{"compound": "rhombohedral ordered PbS0.8Te0.2(11-20) surface", "space_group": "R-3m", "system": "8.6 Å thin film", "method": "HSE03", "ionization potential [eV]": 4.98}